Simulation summary

## monoclinic nickel diphosphide, +3% biaxial strain in the (010) plane, other dimensions held
GAM results
lowest zone-centre optic mode frequency (negative when imaginary): 130.1 1/cm

## Ta2NiAl3 in R-3m
GGA-PBEsol results
lowest zone-centre optic mode frequency (negative when imaginary): 124.4 1/cm
300 K lattice-scattering resistivity in the basal plane: 26.24 μΩ cm
c-axis electron-phonon resistivity at 300 K: 18.61 μΩ cm
λe-ph: 0.237
average distance an electron travels between collisions at 300 K: 7.230 nm

## LiCo2GaO4 in I-42m
MACE-MPA-0 (machine-learned potential) results
remark: not the ground state
lowest zone-centre optic mode frequency (negative when imaginary): 151.0 1/cm

## rock-salt YN in Fm-3m, +1.5% biaxial strain in the (001) plane
HSE results
lowest zone-centre optic mode frequency (negative when imaginary): 150.6 1/cm

## Cu2ZnSiS2Se2 in Fmm2
MACE-MPA-0 (machine-learned potential) results
lowest zone-centre optic mode frequency (negative when imaginary): 68.79 1/cm

## Er3As2S in P-3m1, on the lattice of Sc3As2S
SevenNet-l3i5 (machine-learned potential) results
lowest zone-centre optic mode frequency (negative when imaginary): 89.91 1/cm

## TaNbMo6 in P4/mmm
r²SCAN results
lowest zone-centre optic mode frequency (negative when imaginary): 132.7 1/cm

## ScCo3B in Pm-3m
r²SCAN results
lowest zone-centre optic mode frequency (negative when imaginary): 130.0 1/cm

## 211 MAX phase Hf2AlC
HSE03 results
lowest zone-centre optic mode frequency (negative when imaginary): 54.33 1/cm

## NbAuAl2 in P4/mmm
optB88-vdW results
lowest zone-centre optic mode frequency (negative when imaginary): 66.99 1/cm

## InTe in Fm-3m, -3% uniaxial strain along [111], other dimensions held
HSE results
lowest zone-centre optic mode frequency (negative when imaginary): 87.23 1/cm

## Zr6WPt in I4/mmm, -2.4% uniaxial strain along [110], other dimensions held
HSE results
lowest zone-centre optic mode frequency (negative when imaginary): 107.2 1/cm

## hexagonal WC in P-6m2, +1.6% uniaxial strain along [0001]
r²SCAN results
lowest zone-centre optic mode frequency (negative when imaginary): 534.5 1/cm

## Ba4PBiO in I4mm, +2.25% shear strain between [100] and [001]
HSEsol results
lowest zone-centre optic mode frequency (negative when imaginary): 32.84 1/cm

## niobium hemicarbide (Nb2C) in P-3m1, +1.6% biaxial strain in the (10-10) plane
GGA-PBEsol results
lowest zone-centre optic mode frequency (negative when imaginary): 155.7 1/cm

## BaPt4In in F-43m
GGA-PBEsol results
lowest zone-centre optic mode frequency (negative when imaginary): 54.53 1/cm